Crystal, System, Theory, (+3/+2) triple donor level above the valence band [eV], (+3/+2) triple donor level below the conduction band [eV]
anosovite-type Ta₃N₅, "point defect Ge_Ta, site (0, 0.13, 0.56), multiplicity 8, Wyckoff letter f", r²SCAN with HSE06 band edges, 0.78, 1.46